rutile SnO2 (space group P42/mnm), Cu on Sn's site, charge -1, 2 unpaired electrons, no free-carrier scattering, 1e20 defects/cm³, averaged over directions by PBEsol (partly with r2SCAN force constants) + T-matrix and Boltzmann transport (remark: the same calculation in r2SCAN missed its lab check on dopants that give free carriers; the defect's scattering is probably a little low; leaves out scattering by the defect's spin or reorientation) -> 200 K lattice thermal conductivity 50.2 W/m·K, 400 K lattice thermal conductivity 23.9 W/m·K, 600 K lattice thermal conductivity 15.6 W/m·K
α-Ga2O3 (space group R-3c), interstitial Mg, charge +2, no free-carrier scattering, 1e20 defects/cm³, averaged over directions by HSE06 (partly with r2SCAN force constants) + T-matrix and Boltzmann transport (remark: the same calculation in r2SCAN missed its lab check on dopants that give free carriers; the defect's scattering is probably a little low) -> 200 K lattice thermal conductivity 18.3 W/m·K, 400 K lattice thermal conductivity 9.17 W/m·K, 600 K lattice thermal conductivity 6.32 W/m·K
B3 aluminium antimonide, La replacing Al (La(Al)), uncharged, La shifted off its lattice site, akin to an interstitial next to a vacancy, 1E20 defects per cm³ by r2SCAN + T-matrix and Boltzmann transport (remark: this method missed its lab check; rough, as an atom is too loosely held to be harmonic) -> 200 K lattice thermal conductivity 17.3 W/m·K, 400 K lattice thermal conductivity 11.4 W/m·K, 600 K lattice thermal conductivity 8.89 W/m·K
4H-carborundum, Ti replacing C (Ti(C)), 4H, Ti_C(h), off-center and interstitial-plus-vacancy-like, charge +1, 1 unpaired electron, [Ti_C] = 1e20 cm⁻³, free-carrier scattering not included, direction-averaged value by PBEsol (partly with r2SCAN force constants) + T-matrix and Boltzmann transport (remark: the same calculation in r2SCAN missed its lab check on dopants that give free carriers; the defect's scattering is probably a little low; leaves out scattering by the defect's spin or reorientation; from a small supercell, whose images affect the defect strongly) -> 200 K lattice thermal conductivity 244 W/m·K, 400 K lattice thermal conductivity 108 W/m·K, 600 K lattice thermal conductivity 75.7 W/m·K
2H-aluminium nitride, Co replacing Al (Co(Al)), 1 × 10^20 defects per cm^3, each with charge +1 and 5 unpaired electrons, no scattering by free carriers, mean over crystal directions by PBEsol (partly with r2SCAN force constants) + T-matrix and Boltzmann transport (remark: the same calculation in r2SCAN missed its lab check on dopants that give free carriers; the defect's scattering is probably a little low; leaves out scattering by the defect's spin or reorientation) -> 200 K lattice thermal conductivity 262 W/m·K, 400 K lattice thermal conductivity 127 W/m·K, 600 K lattice thermal conductivity 86.6 W/m·K
zinc-blende GaAs (space group F-43m), interstitial Pt, neutral, 1e20 defects/cm³ by PBEsol (partly with r2SCAN force constants) + T-matrix and Boltzmann transport (remark: the same calculation in r2SCAN missed its lab check; rough, as an atom is too loosely held to be harmonic) -> 200 K lattice thermal conductivity 18.3 W/m·K, 400 K lattice thermal conductivity 11.8 W/m·K, 600 K lattice thermal conductivity 8.80 W/m·K